DFT results

Task: estimate the r2SCAN result for NaLiPdS$_2$ (Imm2).
Answer: m*$_{DOS}$,e 1.15 mₑ, m*$_e$ along the lightest axis 0.27 mₑ, electron effective mass in the heaviest direction 2.15 mₑ, splitting between the lowest and next conduction bands at the conduction band minimum 3.04 eV, hole density-of-states effective mass 1.47 mₑ and hole effective mass in the lightest direction 0.72 mₑ

Q: What does r2SCAN give for SrO$_2$ (I4/mmm)?
A: The m*$_{DOS}$,e is 0.704 mₑ, the m*$_e$ along the lightest axis is 0.456 mₑ, the electron effective mass in the heaviest direction is 1.702 mₑ, the splitting between the lowest and next conduction bands at the conduction band minimum is 0.86 eV, the hole density-of-states effective mass is 5.897 mₑ and the hole effective mass in the lightest direction is 1.413 mₑ.

Task: estimate the r2SCAN+rVV10 result for Rb$_3$Sb$_2$Br$_9$ (P$\bar{3}$m1).
Answer: m*$_{DOS}$,e 0.86 mₑ, m*$_e$ along the lightest axis 0.40 mₑ, electron effective mass in the heaviest direction 0.41 mₑ, splitting between the lowest and next conduction bands at the conduction band minimum 0.71 eV, hole density-of-states effective mass 2.00 mₑ and hole effective mass in the lightest direction 0.39 mₑ

Q: What does r2SCAN+D4 give for GeBr$_2$ (R$\bar{3}$m)?
A: The m*$_{DOS}$,e is 0.55 mₑ, the minimum CB to CB+1 separation ΔE$_{min}$ around the CBM is 1.07 eV, the m*$_e$ along the lightest axis is 0.30 mₑ, the electron effective mass in the heaviest direction is 2.15 mₑ, the splitting between the lowest and next conduction bands at the conduction band minimum is 1.18 eV and the hole density-of-states effective mass is 6.97 mₑ.

Q: What does r2SCAN+rVV10 give for SrZn2As2 (P-3m1)?
A: The m*$_{DOS}$,e is 0.55 mₑ, the m*$_e$ along the lightest axis is 0.11 mₑ, the electron effective mass in the heaviest direction is 16.6 mₑ, the splitting between the lowest and next conduction bands at the conduction band minimum is 0.59 eV, the hole density-of-states effective mass is 0.64 mₑ and the hole effective mass in the lightest direction is 0.27 mₑ.

Q: What does r2SCAN give for PbAl2O4 (Ama2)?
A: The m*$_{DOS}$,e is 2.02 mₑ, the m*$_e$ along the lightest axis is 0.68 mₑ, the electron effective mass in the heaviest direction is 5.72 mₑ, the splitting between the lowest and next conduction bands at the conduction band minimum is 1.33 eV, the hole density-of-states effective mass is 5.74 mₑ and the hole effective mass in the lightest direction is 1.47 mₑ.

Task: estimate the r2SCAN+D4 result for ZnW2O5Cl4 (I-4m2).
Answer: m*$_{DOS}$,e 0.75 mₑ, minimum CB to CB+1 separation ΔE$_{min}$ around the CBM 0.03 eV, m*$_e$ along the lightest axis 0.19 mₑ, splitting between the lowest and next conduction bands at the conduction band minimum 0.03 eV, hole density-of-states effective mass 7.37 mₑ and smallest separation ΔE$_{min}$ to the next band for near-edge hole states 0.00 eV

Q: What does r2SCAN+rVV10 give for Ba$_3$Pb$_5$S$_8$ (R$\bar{3}$m)?
A: The m*$_{DOS}$,e is 0.49 mₑ, the m*$_e$ along the lightest axis is 0.32 mₑ, the electron effective mass in the heaviest direction is 0.34 mₑ, the splitting between the lowest and next conduction bands at the conduction band minimum is 0.04 eV, the hole density-of-states effective mass is 0.21 mₑ and the hole effective mass in the lightest direction is 0.22 mₑ.

Task: estimate the r2SCAN+rVV10 result for TlFeS2 (P42/mmc).
Answer: m*$_{DOS}$,e 1.67 mₑ, m*$_e$ along the lightest axis 1.10 mₑ, electron effective mass in the heaviest direction 2.18 mₑ, splitting between the lowest and next conduction bands at the conduction band minimum 0.01 eV, hole density-of-states effective mass 3.33 mₑ and hole effective mass in the lightest direction 0.91 mₑ

Task: estimate the r2SCAN result for α-HfNI.
Answer: m*$_{DOS}$,e 1.23 mₑ, lightest-direction m$_e$* (r2SCAN) 0.29 mₑ, splitting between the lowest and next conduction bands at the conduction band minimum 1.68 eV, hole density-of-states effective mass 0.67 mₑ, hole effective mass in the lightest direction 0.18 mₑ and highest hole effective mass in any crystal direction 1.72 mₑ

Q: What does r2SCAN+D4 give for ScHS (P-6m2)?
A: The m*$_{DOS}$,e is 1.68 mₑ, the minimum CB to CB+1 separation ΔE$_{min}$ around the CBM is 0.00 eV, the m*$_e$ along the lightest axis is 0.65 mₑ, the electron effective mass in the heaviest direction is 2.75 mₑ, the splitting between the lowest and next conduction bands at the conduction band minimum is 0.00 eV and the hole density-of-states effective mass is 0.22 mₑ.

Q: What does r2SCAN give for AuBr (Cmme)?
A: The m*$_{DOS}$,e is 0.64 mₑ, the m*$_e$ along the lightest axis is 0.46 mₑ, the electron effective mass in the heaviest direction is 1.10 mₑ, the splitting between the lowest and next conduction bands at the conduction band minimum is 1.42 eV, the hole density-of-states effective mass is 0.60 mₑ and the hole effective mass in the lightest direction is 0.33 mₑ.